{"formula": "pristine GaAs(110)", "case": "N atom (bonded to 2 C and Zr; one of 2 alike) of intact adsorbed ZrCp(NMe2)3, coverage 0.74 per nm²", "xc": "HSE06 ΔSCF on r2SCAN+rVV10 geometries", "remark": "its lab check passed, but had no case like this", "BE(N 1s) relative to E_vac of the surface prior to adsorption (single-line experimental calibration) [eV]": 402.80}
{"formula": "clean Cu(111)", "case": "one impact of a neutral 50 eV Ar atom, incident at 30° from the normal, on a line that passes 0.53 Å from Cu at the top and 1.92 Å from Cu at the top, slab at 0 K, at the moment of the greatest force on the projectile", "xc": "PBEsol on r2SCAN geometries", "remark": "not checked against measurements; one trajectory, not a mean", "PE vs. resting slab + distant projectile [eV]": 27.48}
{"formula": "O adatom on Mo(321) already carrying 1.2 C6H6 species/nm²", "case": "1.67 nm² cell", "xc": "optB88-vdW//rev-vdW-DF2", "remark": "the same calculation in rev-vdW-DF2 missed its lab check on clean surfaces; the clean surface's cell may differ in width", "E_ads − E_ads(clean surface), positive if weaker [eV]": -0.19}
{"formula": "HfZrO4", "sg": "Pc", "case": "F_{O}-Sr_{Hf}, polar orthorhombic phase, Hf and Zr in alternate (001) planes, charge 0, spin 1/2, on the O site with 2 Hf and 1 Zr at a mean 2.11 Å, about C1 symmetry, nucleus: Hf with 7 O at 2.09 to 2.19 Å, 2.12 Å from the atom with the most spin", "xc": "HSE06", "remark": "this charge is never the stable one; the defect's images may have set the spin's place; the isotropic part lacks core polarization", "Hf-177 isotropic HFCC [MHz]": -14.7, "¹⁷⁷Hf anisotropic hyperfine parameter b (A∥ = a + 2b) [MHz]": -0.46}
{"formula": "initially bare GaN(10-10), after replacing 2 N by 3 O at 6.1 places per nm²", "case": "0.99 nm² cell", "xc": "r2SCAN+rVV10", "change in vacuum level on surface modification, aligned to the potential in the slab interior [eV]": 2.00}
{"formula": "diamond (C)", "case": "Mg_{C}-C_{i}, charge -1, spin 1/2, about Cs symmetry, nucleus: Mg with 11 C at 1.88 to 2.58 Å, part of the defect, 3.57 Å from the atom with the most spin", "xc": "HSE06", "²⁵Mg quadrupolar coupling constant CQ [MHz]": 19.1, "quadrupole asymmetry parameter": 0.14, "net unpaired spin inside the atomic Voronoi polyhedron [electrons]": 0.001}
{"formula": "Ar migration along the Σ5 (210)[001] symmetric tilt grain boundary in fcc Rh", "xc": "PBEsol", "remark": "the same calculation in r2SCAN missed its lab check; may depend on the cell's width", "migration activation energy Em of interstitial(cy) Ar parallel to [1-20] [eV]": 1.49}
{"formula": "tin interstitial in amorphous Si4O5N2", "case": "charge +2, mean over cells' lowest sites", "xc": "r2SCAN", "remark": "a learned potential made the glass", "electrons lost by Sn according to Bader charge analysis [e]": 1.35, "net spin moment [Bohr magnetons]": 0.0}
{"formula": "an extra Rh atom in amorphous GeSe2", "case": "charge 0, mean over cells' lowest sites", "xc": "r2SCAN", "remark": "not checked against measurements; a learned potential made the glass; the guest binds to a flaw of the glass in some cells; an electronic state is unsure", "E_sol (ref. bulk Rh) [eV]": -0.76, "solution energy (atomic Rh reference) [eV]": -6.17}
{"formula": "AlH(CH3) adsorbed on an Al/Ni-terminated NiAl(110) slab already carrying 1.2 iPr-amd per nm²", "case": "1.64 nm² cell, iPr-amd: N,N'-diisopropylacetamidinate", "xc": "rev-vdW-DF2", "net charge of the adsorbed species by Bader analysis [e]": 0.52, "Δφ on adsorption [eV]": 0.00, "maximum harmonic vibrational wavenumber of the adsorbate [cm⁻¹]": 3011}
{"formula": "elementary step RuF5* → RuF4* + F* on RuSi(110) (CsCl structure, Ru/Si termination) precovered with 10.3 H nm⁻²", "case": "0.97 nm² cell", "xc": "harmonic transition-state theory on RPBE//rev-vdW-DF2", "remark": "the barrier may be far too high, as the path may not begin at the reactant's lowest pose; the layer rearranges into a higher form than its reference, and a lower one may exist; the barrier may be far too high, as the top wasn't joined to the reactant; no saddle, as the path falls straight to the products; may be too fast, as any rise to the separated fragments isn't counted", "log10 of the reactive sticking coefficient at 300 °C, neglecting site blocking by the layer": 0.0}
{"formula": "amorphous In-Ga-Zn oxide (In:Ga:Zn = 3:2:1)", "case": "O atom (bonded to 2 In and 1 Ga; 3.47 Å from the defect) at an O vacancy (charge 0; the missing O was bonded to 1 In, 1 Ga and 2 Zn; nearest metals Ga at 1.7 Å, Zn at 2.0 Å, In at 2.4 Å, Zn at 2.5 Å and Ga at 3.2 Å)", "xc": "HSE06 on r2SCAN geometries", "remark": "such values missed their lab check; a learned potential made the glass", "nuclear quadrupole coupling constant C_Q of ¹⁷O [MHz]": 3.70}
{"formula": "amorphous In-Ga-Zn oxide (In:Ga:Zn = 4:2:3)", "case": "Zn atom (neighbours O at 1.92, 2.00 and 2.06 Å; H at 1.64 Å; nearest metal Zn at 2.98 Å; 1.64 Å from the defect) at an O vacancy holding one H (charge -1; as H on metal; the missing O was bonded to 2 In and 2 Zn; nearest metals In at 1.7 Å, In at 2.1 Å, Zn at 2.3 Å, Zn at 2.3 Å and In at 3.2 Å)", "xc": "HSE06 on r2SCAN geometries", "remark": "such values missed their lab check; a learned potential made the glass; metals trap two of the electrons, and in HSE06 such forms are almost never as stable as charge +1", "⁶⁷Zn quadrupolar coupling constant C_Q [MHz]": 14.7, "η (EFG)": 0.05}
{"formula": "*SiI3 → *SiI2 + *I on Mo5Si3(110) (Si-terminated)", "xc": "rev-vdW-DF2", "remark": "not checked against measurements", "reaction energy at infinite separation of the adsorbed species [eV]": -0.90}
{"formula": "cubic Cu3Au", "sg": "Pm-3m", "case": "decohesion between adjacent (111) planes, L12 structure, cut between atomic planes 2.16 Å apart, with Cu and Au outermost on both sides", "xc": "r2SCAN", "broken-bond density [per nm²]": 49.7, "P-wave modulus perpendicular to the plane [GPa]": 263}
{"formula": "cassiterite (SnO2)", "case": "Vac_{Sn} defect, net spin 2 μB at charge -2 and 1 μB at charge -3", "xc": "HSE06", "remark": "one charge is never the lowest (negative U); the carrier changes its orbital on the way; such barriers missed their lab check, and real ones can be far lower", "electron capture barrier Eb (classical, CCD, initial charge state q = -2) [eV]": 0.08, "Marcus electron-capture barrier, q = -2 [eV]": 0.05, "Marcus activation energy for hole capture by the defect in charge state -3 [eV]": 0.23}
{"formula": "free-standing ZrO2 slab (parent phase: non-polar orthorhombic Pbcn, orientation: (110), cation layers: 6)", "case": "indexed on a 5.0 × 5.6 × 5.2 Å cell, bare, held to its symmetry", "xc": "r2SCAN+rVV10", "remark": "not checked against measurements", "ΔE_bulk of the parent phase relative to the m-phase (P21/c) [meV per cation]": 142.5}
{"formula": "gallium zinc oxide (amorphous, 2 Ga per 1 Zn)", "case": "Ga atom (bonded to 5 O; 3.85 Å from the defect) at an O vacancy (charge 0; the missing O was bonded to 3 Ga; nearest metals Ga at 1.3 Å, Ga at 1.8 Å, Ga at 2.9 Å, Zn at 3.4 Å and Ga at 3.5 Å)", "xc": "r2SCAN", "remark": "such values missed their lab check; a learned potential made the glass; includes a lasting rearrangement of the glass", "quadrupole interaction constant C_Q of the ⁷¹Ga nucleus [MHz]": -10.9, "η (EFG)": 0.14}
{"formula": "non-crystalline Ga2O3", "case": "O atom (neighbours Ga at 1.82 Å (which has 4 O), Ga at 1.83 Å (4 O), Ga at 2.18 Å (5 O); 2.43 Å from the defect) at an O vacancy (charge +2; the missing O was bonded to 3 Ga; nearest metals Ga at 1.9 Å, Ga at 2.1 Å, Ga at 2.4 Å, Ga at 3.5 Å and Ga at 3.5 Å)", "xc": "LAK ΔSCF on r2SCAN geometries", "remark": "not checked against measurements; a learned potential made the glass; without the cell's charged background, about 0.2 eV higher per unit of positive charge", "O 1s BE shift vs. mean O BE of the defect-free film [eV]": 0.01}
{"formula": "silicon (100) surface in the 2×1 reconstruction with one hydrogen atom at each end of every dimer", "case": "etch step H2O2(g) → H2O (near the surface, with no covalent bond to it) + O (on the site's neighbour Si and a further Si), with the surface's Si-Si and As-Si parted (the first reaction of H2O2 near the Si-Si back bond of (*Si)2(*SiH)SiH; doped with As; As in place of a subsurface Si, two bonds from the site), 1.18 nm² cell", "xc": "HSE06-D3(BJ)//r2SCAN+rVV10", "remark": "a state is metallic, and so sensitive to the k-mesh; its electronic state is in doubt; its k-points omit Γ, so the gap may be too wide", "calculated thin-slab bandgap (before the etch step, surface states included) [eV]": 0.00, "calculated thin-slab bandgap (transition state, surface states included) [eV]": 0.05}
{"formula": "PtF6(g) + 3 H2O(g) = Pt(s) + (3/2) O2(g) + 6 HF(g)", "xc": "rev-vdW-DF2", "remark": "this method missed its lab check, putting depositions too far uphill", "ΔE_rxn (electronic) [eV]": -1.30, "ΔrG at 200 °C, pi = 1 bar for every gas [eV]": -3.74, "ΔrG at 300 °C, pi = 1 bar for every gas [eV]": -4.21, "ΔrG at 400 °C, pi = 1 bar for every gas [eV]": -4.68}
{"formula": "amorphous oxide with a metal composition of In:Ga:Zn = 2:1:3", "case": "Zn atom (bonded to 4 O at 1.93 to 1.97 Å), defect-free, quenched sample 5", "xc": "r2SCAN", "remark": "such values missed their lab check; a learned potential made the glass; the sign means little, as η is near 1", "⁶⁷Zn quadrupolar coupling constant C_Q [MHz]": 12.3, "η (EFG)": 0.92}
{"formula": "MoH3Cl2 + AlH3 → MoH4Cl + AlH2Cl (gas-phase ligand exchange)", "xc": "collision-limit rate theory on PBE0-D3(BJ)//ωB97X-D3(BJ)", "remark": "not checked against measurements; no saddle was found, and the real rate may be far lower; the pair may lose H2 instead; one step's saddle wasn't found in DFT; the pair may be trapped as a complex", "log10 of an upper limit on the rate constant (cm³ molecule⁻¹ s⁻¹) at 100 °C in the high-pressure limit": -9.4, "log10 of an upper limit on the rate constant (cm³ molecule⁻¹ s⁻¹) at 200 °C in the high-pressure limit": -9.3, "log10 of an upper limit on the rate constant (cm³ molecule⁻¹ s⁻¹) at 300 °C in the high-pressure limit": -9.3, "log10 of an upper limit on the rate constant (cm³ molecule⁻¹ s⁻¹) at 400 °C in the high-pressure limit": -9.3}
{"formula": "protonolysis reaction SiH2I2(g) + H2O2(g) → SiH2IOOH(g) + HI(g)", "xc": "transition-state theory with Eckart tunneling on r2SCAN-D4//ωB97X-D3(BJ)", "remark": "the same calculation in ωB97M-V missed its lab check on rates; part of the path wasn't followed, so the barrier may be higher", "log10 k at 100 °C (high-pressure limit, k in cm³ molecule⁻¹ s⁻¹)": -20.1, "log10 k at 200 °C (high-pressure limit, k in cm³ molecule⁻¹ s⁻¹)": -18.8, "log10 k at 300 °C (high-pressure limit, k in cm³ molecule⁻¹ s⁻¹)": -17.9, "log10 k at 400 °C (high-pressure limit, k in cm³ molecule⁻¹ s⁻¹)": -17.3}
{"formula": "zinc-blende BN", "case": "O_{N}-Vac_{B}, charge +1, spin 3/2, about C3v symmetry, nucleus: B with 4 N at 1.56 to 1.57 Å, 3.81 Å from the atom with the most spin, mean of 3 alike", "xc": "HSE06", "remark": "a state with opposed spins is lower; not HSE06's ground state", "boron-11 quadrupole coupling constant (QCC) [MHz]": 0.12, "net unpaired spin inside the atomic Voronoi polyhedron [electrons]": 0.006, "spin-up minus spin-down s occupation in the atom's PAW sphere [electrons]": 0.001, "p-orbital spin population in the atom's PAW sphere [electrons]": 0.005}
{"formula": "SiH(GeH3)2-H + CH3CO3H reaction in water (Si-H bond oxidation, SiGe cluster model)", "case": "3 further explicit waters, etchant at 1 mol/L, one-step oxidation", "xc": "r2SCAN-D4/SMD//B3LYP-D4", "remark": "this method missed its lab check", "ΔGTS relative to separated reactants, Si-O formation, H-O formation, Si-H scission, O-O scission and H transfer, 25 °C [kJ/mol]": 86.5}
{"formula": "cubic InAl3P4", "sg": "P-43m", "case": "Rh_{In} defect, an ordered alloy", "xc": "DD-RSH-CAM", "zero-phonon line energy E_ZPL for capture of an electron by the defect with charge 0 [eV]": 1.42, "reorganization energy for electron capture by the q = 0 defect [eV]": 0.30, "average phonon energy for electron capture in charge state 0 [meV]": 36, "lower-bound Huang-Rhys factor for capture of an electron by the defect with charge 0": 8.1, "classical ΔEb for nonradiative electron capture at charge 0 [eV]": 1.06, "emission peak energy for radiative electron capture in charge state 0 [eV]": 1.12}
{"formula": "single Nb adatom at a square-microfacet (A-type) step on the Os(0001) surface", "xc": "r2SCAN+rVV10", "d(Os)_min at the bottom of the step [Å]": 2.53, "Bader charge at the step's foot [e]": 1.11, "absolute Hirshfeld spin moment at the foot of the step [Bohr magnetons]": 0.00}
{"formula": "AlN", "sg": "P63mc", "case": "cleavage through a sheet of Zn on Al sites in the (10-10) plane, wurtzite structure, 1.62 Zn per nm² or 1 per 4 primitive cells of the plane, neutral cell, cut between atomic planes 1.79 Å apart, with Al and N outermost on both sides", "xc": "r2SCAN", "remark": "not checked against measurements; may depend on the slab's thickness", "relaxed ΔW_sep per Zn atom (bulk-to-surface E_seg, negative if embrittling) [eV]": -1.57, "relative change in relaxed work of separation with respect to the pure crystal [%]": -8.4, "relaxed work of separation W_sep (both surfaces combined) [J/m^2]": 4.44}
{"formula": "indium zinc oxide (amorphous, 5 In per 1 Zn)", "case": "In atom (bonded to 4 O; to 5 O without the defect; 2.41 Å from the defect) at an O vacancy (charge +2; the missing O was bonded to 2 In and 2 Zn; nearest metals Zn at 2.3 Å, In at 2.4 Å, In at 2.4 Å, Zn at 2.7 Å and In at 3.8 Å)", "xc": "HSE06 on r2SCAN geometries", "remark": "such values missed their lab check, which had only other elements; a learned potential made the glass", "¹¹⁵In quadrupolar coupling constant C_Q [MHz]": 174}
{"formula": "wurtzite AlN alloyed with Ga and Lu at 4.17% and 4.17% of the cation sites, respectively", "case": "stress-free, one quasi-random Al44Ga2Lu2N48 cell, lowest unconstrained path found for polarization reversal in 48 formula units", "xc": "r2SCAN+rVV10", "transition-state volume per cation [Å3]": 21.68, "transition-state c/a ratio": 1.615, "calculated VBM–CBM gap (at the transition state) [eV]": 4.09}
{"formula": "gas-phase dissociation Cu(nacnac)(CNMe)⁻ → Cu(nacnac) + CNMe⁻ (as loosely held pieces)", "case": "CNMe: methyl isocyanide, nacnac: N,N'-dimethyl-2,4-pentanediiminato", "xc": "ωB97M-V//ωB97X-D3(BJ)", "remark": "not checked against measurements; the ion is at best metastable; a dipole-bound anion wouldn't show in this basis", "E_diss at 0 K [eV]": 1.43}